With r²SCAN, we obtain for the bcc W(110) / CsCl-type RuAl(110) junction (listed from the bottom up, matched at 11:6 surface cells, strained by up to 0.9%, each crystal's close-packed rows turned from the last one's by 9°) (remark: an idealized interface) a net Bader charge per area of the lower W of 0.0 e/nm² and a net Bader charge per area of the upper RuAl of 0.0 e/nm².